Calculated properties

Q: What does r2SCAN give for an N vacancy near the SiO₂/Si₃N₄ interface (6.2 Å from interface 2 in a-Si₃N₄, coordinated by 3 Si) (remark: one site in one model; a metastable level in HSE06; the same calculation in HSE06 missed its lab check)?
A: The transition level above valence band of amorphous Si3N4 (-1/-2) is 2.46 eV.